Simulation summary

Within r2SCAN, monoclinic Ag$_5$InSn (space group P2$_1$/m) is found to have an energy of formation of -0.01 eV/atom.